Calculated properties

r²SCAN+D3(BJ)-ATM predicts that vanadium-site Sn in lanthanum vanadate (P21/c) (1/4 substitution) has a calculated ε(lowest unoccupied) − ε(highest occupied) of 1.121 eV.
HSE06 predicts that the neutral Sb vacancy in Ga3AlP3Sb (R3m) (calculated in a cell of 32 atoms) (remark: doubtful: the moment doesn't fit the electron count, so bands are partly filled on this k-mesh) has a calculated ε(lowest unoccupied) − ε(highest occupied) of 0.000 eV, a net spin magnetisation per cell of 0.500 μB and a largest local magnetic moment (spin contribution) of 0.113 μB.
HSE06 gives Co-site Bi in B20 cobalt monosilicide (P213) (1/16 substitution) a calculated ε(lowest unoccupied) − ε(highest occupied) of 0.000 eV.
optB88-vdW predicts that Cd6HgSe7 (R3m) has a calculated ε(lowest unoccupied) − ε(highest occupied) of 0.039 eV.
vdW-DF2 predicts that Te-site As in Mo3S3Se2Te (P3m1) (1/4 substitution) has a calculated ε(lowest unoccupied) − ε(highest occupied) of 0.000 eV.
HSE06 predicts that N-site Se in rocksaline MgMoN2 (1/16 substitution) has a calculated ε(lowest unoccupied) − ε(highest occupied) of 0.000 eV.
DD-RSH-CAM gives In substituting for Nb in ilmenite-type LiNbO3 (R-3) (1 in 8) a calculated ε(lowest unoccupied) − ε(highest occupied) of 2.982 eV, a net spin magnetisation per cell of 2 μB and a largest local magnetic moment (spin contribution) of 0.651 μB.
vdW-DF-C09 predicts that BaCoO2 (P3121) has a calculated ε(lowest unoccupied) − ε(highest occupied) of 0.000 eV.
HISS+SOC predicts that CaSb (R3m) has a calculated ε(lowest unoccupied) − ε(highest occupied) of 0.000 eV.
PBEsol predicts that Ru-site Fe in LaRuSbO6 (P312) (1/6 substitution) has a calculated ε(lowest unoccupied) − ε(highest occupied) of 0.000 eV.
PBEsol predicts that a neutral Sr vacancy (10-fold site) in Sr3In2As4 (C2/m) (27-atom cell) has a calculated ε(lowest unoccupied) − ε(highest occupied) of 0.000 eV.
r2SCAN gives a neutral Mg interstitial in MgInBi (F-43m) (calculated in a cell of 24 atoms) (remark: doubtful: the moment doesn't fit the electron count, so bands are partly filled on this k-mesh) a calculated ε(lowest unoccupied) − ε(highest occupied) of 0.000 eV.
r²SCAN+D4 gives a neutral As-on-Sb antisite (site 2 of 3) in InGa5AsSb5 (P2) (24-atom cell) a calculated ε(lowest unoccupied) − ε(highest occupied) of 0.094 eV.
HSE06 gives In2Ga2AsSb3 (Amm2) a calculated ε(lowest unoccupied) − ε(highest occupied) of 0.032 eV.
HSE06 predicts that vanadium-site Pt in dreyerite (bismuth vanadate) (1/6 substitution) has a calculated ε(lowest unoccupied) − ε(highest occupied) of 1.011 eV, a net spin magnetisation per cell of 1 μB and a largest local magnetic moment (spin contribution) of 0.312 μB.
r²SCAN+SOC predicts that In-site Sn (next to 4 As) in ordered InAs0.75Sb0.25 (Pmm2) (1/16 substitution) has a calculated ε(lowest unoccupied) − ε(highest occupied) of 0.000 eV.
HSE06 predicts that Cd7SnS2Se6 (P1) has a calculated ε(lowest unoccupied) − ε(highest occupied) of 0.000 eV.
r²SCAN+rVV10+SOC predicts that Pb4S2SeTe (Pmm2) has a calculated ε(lowest unoccupied) − ε(highest occupied) of 0.058 eV.
HSE06 predicts that CdHg5STe5 (Cm) has a calculated ε(lowest unoccupied) − ε(highest occupied) of 0.066 eV.
HISS predicts that Sn-site vanadium in CBTSe (Ama2) (1/4 substitution) has a calculated ε(lowest unoccupied) − ε(highest occupied) of 1.337 eV, a net spin magnetisation per cell of 1 μB and a largest local magnetic moment (spin contribution) of 1.394 μB.
rVV10 gives Se-site Ti in beta-indium monoselenide (P63/mmc) (1/16 substitution) a calculated ε(lowest unoccupied) − ε(highest occupied) of 0.115 eV.
r²SCAN+D3(BJ)-ATM gives a neutral Sb-on-P antisite defect (site 6 of 7) in ordered InP0.875Sb0.125 (R3m) (calculated in a cell of 48 atoms) a calculated ε(lowest unoccupied) − ε(highest occupied) of 0.000 eV.
r2SCAN gives W-site Ag in strontium tungstate (C2/c) (1/4 substitution) a calculated ε(lowest unoccupied) − ε(highest occupied) of 0.905 eV.
PBEsol predicts that Sr-site La in BaSr2O (Fd-3m) (1/16 substitution) (remark: doubtful: the moment doesn't fit the electron count, so bands are partly filled on this k-mesh) has a calculated ε(lowest unoccupied) − ε(highest occupied) of 0.000 eV.
r²SCAN+rVV10 predicts that a neutral Sn-on-Hf antisite defect (site 1 of 4) in Hf4SnSe9Te (Cm) (calculated in a cell of 30 atoms) has a calculated ε(lowest unoccupied) − ε(highest occupied) of 0.000 eV.
LDA predicts that Te-site S (next to 4 Cd) in ordered Cd0.75Hg0.25Te (Amm2) (1/16 substitution) has a calculated ε(lowest unoccupied) − ε(highest occupied) of 0.083 eV.
PBEsol predicts that Ba-site Sc in tetragonal barium peroxide (I4/mmm) (12.5% Sc doping) has a calculated ε(lowest unoccupied) − ε(highest occupied) of 0.689 eV.
WC predicts that the neutral Ga vacancy in In2GaPSb2 (I-4m2) (calculated in a cell of 30 atoms) has a calculated ε(lowest unoccupied) − ε(highest occupied) of 0.000 eV.
HSE06 predicts that O-site N (5-fold site) in 6H-Ba3SrTa2O9 (1/18 substitution) has a calculated ε(lowest unoccupied) − ε(highest occupied) of 2.161 eV, a net spin magnetisation per cell of 1 μB and a largest local magnetic moment (spin contribution) of 0.551 μB.
BEEF-vdW gives the neutral Ti vacancy in titanium monotelluride (I41md) (calculated in a cell of 36 atoms) a calculated ε(lowest unoccupied) − ε(highest occupied) of 0.000 eV.
HSE06 gives N-site C (site 1 of 7) in Ga2Al5N7 (R3m) (14.3% C doping) a calculated ε(lowest unoccupied) − ε(highest occupied) of 0.000 eV.
r²SCAN+rVV10 gives a neutral In-on-Ga antisite defect (site 3 of 5) in InGa5PSb5 (P3m1) (calculated in a cell of 36 atoms) a calculated ε(lowest unoccupied) − ε(highest occupied) of 0.000 eV.